When an O atom (of a hydroxyl; neighbours In at 2.17 Å (which has 6 O), In at 2.25 Å (6 O), In at 2.25 Å (5 O); H at 0.987 Å; 0.99 Å from the defect) at interstitial H (charge +1; as a hydroxyl; nearest metals In at 2.6 Å, In at 2.7 Å, In at 2.7 Å, In at 2.8 Å and In at 2.8 Å) in a-InZnO (In:Zn = 5:1) is calculated with HSE06 ΔSCF on r2SCAN geometries (remark: a learned potential made the glass; without the cell's charged background, about 0.2 eV higher per unit of positive charge), the core-level O 1s binding-energy shift (relative to its element's mean in the defect-free film) is 1.63 eV.
We ran PBEsol ΔSCF on r2SCAN geometries on an O atom (bonded to 1 Si at 1.68 Å, 2 Hf at 2.18 to 2.26 Å and 1 Ti at 2.34 Å; bonded to the added Si; 2.3 Å into the monoclinic HfO2(010) from the electrode's outer plane) at Si on Hf's site (3.1 Å into the monoclinic HfO2(010) from the electrode's outer plane) in a stack of m-phase HfO$_2$(010) film between TiN(001) contacts (remark: atoms' shifts narrowly missed their lab check; one small model of the interface; the stack has a lower, rebuilt form; includes a wider rearrangement of the stack; the shift's zero is unsure by a few tenths of an eV) and found that its core-level O 1s binding-energy shift (relative to the mean line 3 to 5.5 Å from the metal in the monoclinic HfO2(010) without the defect) is 1.38 eV, its initial-state part of the O 1s shift (relative to the mean line 3 to 5.5 Å from the metal in the monoclinic HfO2(010) without the defect) is 1.06 eV and its final-state (screening) part of the O 1s shift (relative to the mean line 3 to 5.5 Å from the metal in the monoclinic HfO2(010) without the defect) is 0.32 eV.
When an O atom (neighbours Ga at 1.88 Å (which has 4 O), Ga at 1.94 Å (5 O), Ga at 1.96 Å (4 O); 3.22 Å from the defect) at an O vacancy holding one H (charge +1; as H on metal; the missing O was bonded to 1 In and 2 Ga; nearest metals Ga at 1.8 Å, Ga at 2.2 Å, In at 3.3 Å, In at 3.4 Å and Ga at 3.5 Å) in amorphous 1:2:1 indium-gallium-zinc oxide is calculated with HSE06 ΔSCF on r2SCAN geometries (remark: not checked against measurements; a learned potential made the glass; without the cell's charged background, about 0.2 eV higher per unit of positive charge), the core-level O 1s binding-energy shift (relative to its element's mean in the defect-free film) is 0.81 eV.
We ran r2SCAN ΔSCF on an O atom (neighbours Ga at 1.88 Å (which has 5 O), Zn at 1.95 Å (4 O), In at 2.11 Å (6 O); 2.21 Å from the defect) at an O vacancy (charge +2; the missing O was bonded to 1 In and 2 Ga; nearest metals Ga at 2.1 Å, Ga at 2.2 Å, In at 2.8 Å, In at 3.4 Å and In at 3.5 Å) in amorphous 3:1:1 indium-gallium-zinc oxide (remark: not checked against measurements; a learned potential made the glass; without the cell's charged background, about 0.2 eV higher per unit of positive charge) and found that its core-level O 1s binding-energy shift (relative to its element's mean in the defect-free film) is -0.11 eV.
We ran PBEsol ΔSCF on r2SCAN geometries on Hf on La's site next to interstitial H in hexagonal La2O3 [P-3m1] (charge 0, on the O site with 4 La at 2.37 to 2.45 Å, atom: O with 1 Hf at 2.18 Å and 4 La at 2.67 to 2.79 Å, 2.2 Å from the defect) (remark: such values missed their lab check) and found that its core-level O 1s binding-energy shift (relative to the same site in the perfect crystal) is 0.42 eV and its core-level O 1s binding-energy shift (relative to the mean over O's sites in the perfect crystal) is 0.17 eV.
We ran LAK ΔSCF on r2SCAN geometries on an O atom (neighbours Ga at 1.84 Å (which has 4 O), Zn at 1.92 Å (5 O), Zn at 2.02 Å (4 O), Zn at 2.18 Å (4 O)) in a-GaZnO (Ga:Zn = 2:1) (defect-free, quenched sample 6) (remark: not checked against measurements; a learned potential made the glass) and found that its core-level O 1s binding-energy shift (relative to its element's mean in the defect-free film) is -0.33 eV.
We ran HSE06 ΔSCF on r2SCAN geometries on an O atom (of a hydroxyl; neighbours Zn at 2.00 Å (which has 4 O), Zn at 2.03 Å (4 O), Zn at 2.11 Å (4 O); H at 0.986 Å; 0.99 Å from the defect) at interstitial H (charge -1; as a hydroxyl; nearest metals Zn at 2.4 Å, Zn at 2.5 Å, Zn at 2.5 Å, Ga at 2.5 Å and Zn at 2.9 Å) in amorphous 1:1:2 indium-gallium-zinc oxide (remark: a learned potential made the glass; it may ionize in a larger cell; metals trap two of the electrons, and in HSE06 such forms are almost never as stable as charge +1; without the cell's charged background, about 0.2 eV higher per unit of positive charge) and found that its core-level O 1s binding-energy shift (relative to its element's mean in the defect-free film) is 0.57 eV.
We ran HSE06 ΔSCF on r2SCAN geometries on an O atom (of a hydroxyl; neighbours Zn at 1.95 Å (which has 4 O), Zn at 2.03 Å (4 O); H at 0.967 Å; 0.97 Å from the defect) at interstitial H (charge -1; as a hydroxyl; nearest metals Zn at 2.5 Å, Zn at 2.5 Å, Zn at 3.3 Å, Zn at 3.4 Å and Zn at 3.6 Å) in a-GaZnO (Ga:Zn = 1:5) (remark: a learned potential made the glass; it may ionize in a larger cell; metals trap two of the electrons, and in HSE06 such forms are almost never as stable as charge +1; without the cell's charged background, about 0.2 eV higher per unit of positive charge) and found that its core-level O 1s binding-energy shift (relative to its element's mean in the defect-free film) is 0.62 eV.
When an O atom (bonded to 1 P at 1.64 Å and 1 Ge at 1.75 Å with an angle of 120°; bonded to the added P; 5.2 Å into the amorphous GeO2 from the interface) at a Ge dangling bond (backed by three O) with P in place of the Ge (charge 0; 5.1 Å into the amorphous GeO2 from the interface) in a stack of model of the nitrided Ge(001)–GeO$_2$ interface is calculated with HSE06 ΔSCF (remark: atoms' shifts narrowly missed their lab check; one small model of the interface), the core-level O 1s binding-energy shift (relative to the mean line inside the amorphous GeO2 without the defect) is 0.01 eV.
We ran r2SCAN ΔSCF on the O atom (of those within 4 Å) whose 1s level changes most at an O vacancy (charge 0) in a-InZnO (In:Zn = 1:5) (remark: not checked against measurements; a learned potential made the glass; some sites may ionize in a larger cell; some sites include a lasting rearrangement of the glass) and found that its core-level O 1s binding-energy shift (relative to its element's mean in the defect-free film, mean over 24 sites) is -0.02 eV, its core-level O 1s binding-energy shift (relative to its element's mean in the defect-free film, lowest of 24 sites) is -0.66 eV, its core-level O 1s binding-energy shift (relative to its element's mean in the defect-free film, highest of 24 sites) is 0.54 eV, its scatter (1σ) of the core-level O 1s binding-energy shift (over 24 sites) is 0.34 eV, its core-level O 1s binding-energy shift (relative to its element's mean in the defect-free film, mean over the 9 sites where it's bonded to 1 In and 3 Zn) is -0.01 eV and its core-level O 1s binding-energy shift (relative to its element's mean in the defect-free film, mean over the 8 sites where it's bonded to 4 Zn) is 0.12 eV.
When an O atom (bonded to 2 Si at 1.64 Å with an angle of 129°; 2.5 Å from the defect's centre; 1.8 Å into the Si from the interface) at a regular Si-Si bond with added NH (charge 0; 1.2 Å into the Si from the interface) in a stack of (001)Si/SiO$_2$ structure (model no. 3) is calculated with r2SCAN ΔSCF on HSE06 geometries (remark: atoms' shifts narrowly missed their lab check; one small model of the interface), the core-level O 1s binding-energy shift (relative to the same atom without the defect) is 0.13 eV.
We ran r2SCAN ΔSCF on the Nb–Sr complex (NbHf–SrHf) in monoclinic HfO$_2$ [P2$_1$/c, No. 14] (charge -1, atom: O with 1 Nb at 1.87 Å, 1 Hf at 2.11 Å and 1 Sr at 2.47 Å, 1.9 Å from the defect) (remark: such values missed their lab check) and found that its core-level O 1s binding-energy shift (relative to the same site in the perfect crystal) is -0.07 eV, its core-level O 1s binding-energy shift (relative to the mean over O's sites in the perfect crystal) is -0.31 eV, its initial-state part of the O 1s shift (relative to the same site in the perfect crystal) is 0.28 eV and its final-state (screening) part of the O 1s shift (relative to the same site in the perfect crystal) is -0.35 eV.